Computed values

MgCdI4 (R-3m) by r2SCAN+D3(BJ) -> calculated largest energy gap near the Fermi level 2.826 eV, calculated energy gap between occupied and unoccupied states 2.826 eV
HfPt2Se3Te3 (Cm) by rVV10 (remark: doubtful: it relaxed to a cell whose proportions differ from the given one's by over 8%) -> density of electronic states g(E) within roughly 0.4 eV on either side of the Fermi level 0.325 states/eV per atom
yttrium tungsten oxide (YWO4) (C2/c), (010) face, d_slab = 16.4 Å by PBEsol -> density of electronic states g(E) within roughly 0.2 eV on either side of the Fermi level 0.581 states/eV per atom
yttrium nickel gallium silicide (Y3NiGa3Si2) (P31m) by PBEsol -> density of electronic states g(E) within roughly 0.4 eV on either side of the Fermi level 0.425 states/eV per atom
copper chromium sulfide (Cu2CrS4) (P-42m), ultrathin sheet, thickness 1 layer by LDA -> calculated min. direct gap 0.835 eV
PrZn3P3 (P63/mmc), Au substituting for Zn (3-fold site), 1 in 18 by PBEsol -> substitutional energy 1.02 eV
magnesium mercury zinc sulfide (Mg2HgZnS4) (P3m1) by HSE06 -> lattice constant a 4.008 Å, lattice parameter c 13.10 Å, calculated density 4.035 g cm⁻³, avg. NN distance r_NN 2.429 Å, smallest interatomic separation 2.353 Å
Hf2Zr2S5Te3 (Pm), ultrathin sheet, thickness 1 layer by rVV10 -> work function 5.20 eV
SrCa2Ga2 (I4/mmm), (100) surface, 7.3 Å film by HSE06 -> density of electronic states g(E) within roughly 0.2 eV on either side of the Fermi level 0.620 states/eV per atom
NbWS2Te2, chlorine atom occupying a sulfur lattice site (Cl_S) (next to 2 Nb and 1 W) in a sheet, site fraction 1/12 by SevenNet-0 (machine-learned potential) -> substitutional energy 0.13 eV
lanthanum rhodium aluminum germanide (La2RhAl4Ge2) (I4/mmm), (100) face, d_slab = 8.5 Å by r2SCAN+SOC -> work function 3.55 eV
tantalum manganese boride (TaMnB4) (P6/mmm) by HSE06 -> density of electronic states g(E) within roughly 0.4 eV on either side of the Fermi level 0.216 states/eV per atom, maximum local spin moment 3.510 μB
titanium silicide (TiSi) (Cmmm) by r2SCAN -> density of electronic states g(E) within roughly 0.2 eV on either side of the Fermi level 0.519 states/eV per atom, mean Fermi speed 4.670 10⁵ m/s
Mg2Pd intermetallic (I4/mcm), (100) face, d_slab = 6.3 Å by PBEsol -> density of electronic states g(E) within roughly 0.2 eV on either side of the Fermi level 0.421 states/eV per atom
tin telluride (Sn5Te6) (C2/m), selenium atom occupying a tellurium lattice site (Se_Te) (site 1 of 3), site fraction 1/18 by LDA -> density of electronic states g(E) within roughly 0.4 eV on either side of the Fermi level 0.516 states/eV per atom
molybdenum phosphide (MoP2) (Cmc2_1), arsenic atom occupying a molybdenum lattice site (As_Mo), 12.5% As doping by N12 -> density of electronic states g(E) within roughly 0.4 eV on either side of the Fermi level 0.231 states/eV per atom
Na3AgAl2B2S8 (C2) by EV93 -> electron effective mass 0.35 m0
CrIr3 intermetallic (Pm-3m), ruthenium atom occupying a chromium lattice site (Ru_Cr), site fraction 1/8 by r2SCAN+rVV10 (remark: doubtful) -> substitutional energy 0.80 eV
TiRuIrSn intermetallic (I-4m2), neutral ruthenium-on-tin antisite defect (Ru_Sn), calculated in a cell of 32 atoms by AM05 -> density of electronic states g(E) within roughly 0.4 eV on either side of the Fermi level 0.412 states/eV per atom
titanium rhodium arsenide (TiRhAs) (F-43m), (110) face, d_slab = 8.2 Å by LDA -> VBM depth below vacuum 4.44 eV
Sc3SnCN (P-3m1) by r2SCAN -> lattice constant a 3.298 Å, lattice parameter c 20.18 Å
alpha-ZrSi (Pnma), (110) surface, 6.6 Å film by HSE03 -> calculated band gap 0.00 eV [measured: bulk ZrSi (B27, Pnma): band gap = 0 eV (metallic, no gap)]
yttrium boride (YB6) (Pm-3m), barium atom occupying an yttrium lattice site (Ba_Y), site fraction 1/4 by SevenNet-l3i5 (machine-learned potential) -> substitutional energy -0.16 eV
Y2CuNi3Ge4 (P-4m2), neutral Ge vacancy (site 1 of 3), 30-atom cell, from the pure elements by r2SCAN+rVV10 -> defect formation enthalpy ΔH_f 1.81 eV
Cs2BaCd2S4 (C2/m) by r2SCAN -> formation energy per atom -1.40 eV per atom
LaCN2F (Cmcm), As substituting for N, 1 in 20 by HSE06 (remark: doubtful: two programs disagree under PBEsol) -> substitutional energy 3.83 eV
TiTa4W5 intermetallic (P4/mmm), (110) face, d_slab = 6.8 Å by r2SCAN+SOC -> density of electronic states g(E) within roughly 0.2 eV on either side of the Fermi level 0.979 states/eV per atom
FeIr3 (Pm-3m), Mo substituting for Fe, 25% Mo by LDA -> density of electronic states g(E) within roughly 0.4 eV on either side of the Fermi level 1.087 states/eV per atom, degree of spin polarisation around E_F 7.68 %, M_tot per cell 8.626 μB, maximum local spin moment 2.479 μB
As2O3 (P2_1), ultrathin sheet, N = 2 layers by HSE06+D3 -> VBM depth below vacuum 6.69 eV
NbRu5NiAl5 intermetallic (I-4m2) by r2SCAN+rVV10 -> density of electronic states g(E) within roughly 0.4 eV on either side of the Fermi level 0.421 states/eV per atom
Ti2Pd2In intermetallic, (100)-oriented slab, ~11 Å thick, indexed on the ordered crystal's axes, outermost Pd replaced by Cu by r2SCAN (remark: doubtful: the cells may be in different spin or electronic states, so their differences needn't come from the stated change) -> net spin moment 0.32 Bohr magnetons per atom
ScNi2Cu4 intermetallic (I4/mmm) by PBEsol -> density of electronic states g(E) within roughly 0.4 eV on either side of the Fermi level 0.679 states/eV per atom